Q: What does r2SCAN give for the (111) surface of PtS2 in Fd-3m?
A: The surface energy is 0.82 J/m².

Task: estimate the r²SCAN+rVV10 result for the (010) surface of PbPtSe in Pca21.
Answer: surface energy 0.72 J/m²

Task: estimate the r2SCAN result for the (211) surface of Sm4MgRh in F-43m.
Answer: surface energy 1.09 J/m²

Q: What does r2SCAN give for the (0001) face of Au2In3 in P-3m1, #164?
A: The surface energy is 0.40 J/m².

Q: What does r2SCAN give for the (111) face of CoGa7Ni2 in I4/mmm, #139 (without spin polarization)?
A: The surface energy is 1.15 J/m².

Q: What does r2SCAN give for the (01-1) face of AlF7Mg2 in P-1, #2?
A: The surface energy is 0.61 J/m².

Q: What does r²SCAN+rVV10 give for the (11-2) face of Cs2MgSnTe4 in C2/c, #15?
A: The surface energy is 0.25 J/m².

Q: What does r2SCAN give for the (20-21) face of F3N in P63mc, #186?
A: The surface energy is 0.02 J/m².